Simulation summary

Calculations on the (100) surface of Ni3Cu4 (space group C2/m) (10.8 Å film) with PBEsol yield an electronic DOS in a window of about ±0.2 eV centered on the Fermi energy of 1.018 states/eV per atom, a spin polarization near EF of -37.73 % and a maximum local spin moment of 0.479 μB. Calculations on the (101) surface of AuCuIn4 (space group P4/mmm) (7.4 Å film) with r2SCAN+D4 (remark: doubtful) yield an electronic DOS in a window of about ±0.2 eV centered on the Fermi energy of 0.467 states/eV per atom. With HSE12s, we obtain for the (100) surface plane of BaPdGe3 (space group #107) (4.5 Å thick film) an electronic DOS in a window of about ±0.2 eV centered on the Fermi energy of 0.491 states/eV per atom. With r²SCAN, we obtain for the (11-20) surface plane of NbPtGe (space group #187) (12.9 Å thick film) (remark: doubtful) an electronic DOS in a window of about ±0.2 eV centered on the Fermi energy of 0.616 states/eV per atom. With HSE06, we obtain for a (100) film of W3Al8 (about 13 Å thick ({320} on the underlying tetragonal axes), with Ti for the outermost Al) an electronic DOS in a window of about ±0.2 eV centered on the Fermi energy of 0.229 states/eV per atom. Calculations on the (100) surface plane of CdSn2Te3 (space group #139) (6.6 Å thick film) with WC yield an electronic DOS in a window of about ±0.2 eV centered on the Fermi energy of 0.405 states/eV per atom. With r2SCAN+rVV10, we obtain for the (11-20) surface plane of Sn3Ge4C (space group #156) (6.1 Å thick film) (remark: doubtful) an electronic DOS in a window of about ±0.2 eV centered on the Fermi energy of 0.227 states/eV per atom. With r²SCAN, we obtain for the (100) surface plane of Ti2PtSi2 (space group #127) (6.2 Å thick film) an electronic DOS in a window of about ±0.2 eV centered on the Fermi energy of 0.598 states/eV per atom. Calculations on a (010) film of Cr2O3 (around 8 angstroms thick, outermost chromium swapped out for vanadium) with MS-B86bl yield an electronic DOS in a window of about ±0.2 eV centered on the Fermi energy of 0.350 states/eV per atom, a spin polarization near EF of 99.96 % and a maximum local spin moment of 2.900 μB. With PBEsol+SOC, we obtain for CaFeNiSi2 (space group #119) an electronic DOS in a window of about ±0.2 eV centered on the Fermi energy of 0.519 states/eV per atom. Calculations on the (100) surface of IrRh2Zn (space group I-4m2) (5.7 Å film) with rVV10 yield an electronic DOS in a window of about ±0.2 eV centered on the Fermi energy of 1.185 states/eV per atom. With r²SCAN, we obtain for a (100) film of Co3PtNi2 (~11 Å thick, indexed on the ordered crystal's axes, outermost Ni replaced by Cu) an electronic DOS in a window of about ±0.2 eV centered on the Fermi energy of 0.908 states/eV per atom, a spin polarization near EF of -68.03 % and a maximum local spin moment of 2.060 μB. Calculations on the (10-10) surface plane of Mg4IrRh3 (space group #166) (5.0 Å thick film) with optB88-vdW yield an electronic DOS in a window of about ±0.2 eV centered on the Fermi energy of 1.003 states/eV per atom. Calculations on ScZrTi2P2 (space group #107) with N12 yield an electronic DOS in a window of about ±0.2 eV centered on the Fermi energy of 0.774 states/eV per atom. Calculations on the (101) surface plane of Ca4AlSn3 (space group #140) (13.3 Å thick film) with r2SCAN+SOC yield an electronic DOS in a window of about ±0.2 eV centered on the Fermi energy of 0.274 states/eV per atom. Calculations on the (10-10) surface of Hf2AlB6 (space group P6/mmm) (4.6 Å film) with mBEEF yield an electronic DOS in a window of about ±0.2 eV centered on the Fermi energy of 0.403 states/eV per atom. With GAM, we obtain for the (001) surface plane of Sc5Rh6Ga (space group #71) (20.0 Å thick film) an electronic DOS in a window of about ±0.2 eV centered on the Fermi energy of 0.498 states/eV per atom. With v2-sregTM, we obtain for the (100) surface plane of BaMgZnGa2 (space group #119) (4.5 Å thick film) an electronic DOS in a window of about ±0.2 eV centered on the Fermi energy of 0.505 states/eV per atom. With SG4, we obtain for a (100) film of WB (about 10 Å thick) an electronic DOS in a window of about ±0.2 eV centered on the Fermi energy of 0.434 states/eV per atom. With r²SCAN, we obtain for the (001) surface plane of WGe2 (space group #62) (12.8 Å thick film) an electronic DOS in a window of about ±0.2 eV centered on the Fermi energy of 0.318 states/eV per atom. With r2SCAN+SOC, we obtain for the (10-10) surface plane of La3In2Ga (space group #164) (4.7 Å thick film) an electronic DOS in a window of about ±0.2 eV centered on the Fermi energy of 0.873 states/eV per atom. Calculations on the (0001) surface plane of CoNi2 (space group #164) (6.0 Å thick film) with r2SCAN-L yield an electronic DOS in a window of about ±0.2 eV centered on the Fermi energy of 1.079 states/eV per atom, a spin polarization near EF of -72.58 % and a maximum local spin moment of 1.796 μB. Calculations on the (10-10) surface of Zr3Co2PtAl3 (space group P-62m) (6.0 Å film) with rVV10 yield an electronic DOS in a window of about ±0.2 eV centered on the Fermi energy of 1.109 states/eV per atom. Calculations on the (010) surface plane of Nb8Fe (space group #69) (14.5 Å thick film) with PBEsol yield an electronic DOS in a window of about ±0.2 eV centered on the Fermi energy of 0.983 states/eV per atom. With PBEsol, we obtain for Y3Au2Ge4 (space group #12) an electronic DOS in a window of about ±0.2 eV centered on the Fermi energy of 0.363 states/eV per atom. With HISS, we obtain for Pd2Te3 (space group #167) an electronic DOS in a window of about ±0.2 eV centered on the Fermi energy of 0.401 states/eV per atom. Calculations on the (10-10) surface plane of Y3RhPd2Sn3 (space group #189) (13.0 Å thick film) with PBEsol yield an electronic DOS in a window of about ±0.2 eV centered on the Fermi energy of 0.579 states/eV per atom. With HISS, we obtain for the (110) surface plane of Ba5Zn4Ga (space group #123) (11.3 Å thick film) an electronic DOS in a window of about ±0.2 eV centered on the Fermi energy of 0.705 states/eV per atom. Calculations on the (001) surface plane of SrBiAs (space group #63) (10.8 Å thick film) with r²SCAN (remark: doubtful) yield an electronic DOS in a window of about ±0.2 eV centered on the Fermi energy of 0.556 states/eV per atom. With PBEsol, we obtain for a (001) film of Ba3Ag2Sn2 (~8 Å thick, indexed on the ordered crystal's axes, outermost Sn replaced by Pb) an electronic DOS in a window of about ±0.2 eV centered on the Fermi energy of 1.033 states/eV per atom. Calculations on the (100) surface plane of Fe5Ga (space group #12) (13.8 Å thick film) with r²SCAN yield an electronic DOS in a window of about ±0.2 eV centered on the Fermi energy of 0.517 states/eV per atom, a spin polarization near EF of -28.75 % and a maximum local spin moment of 2.993 μB. Calculations on CsSmS2 (space group #166) with PBEsol yield an electronic DOS in a window of about ±0.2 eV centered on the Fermi energy of 2.182 states/eV per atom, an average Fermi velocity of 0.496 10⁵ m/s, a spin polarization near EF of 100 % and a maximum local spin moment of 5.238 μB.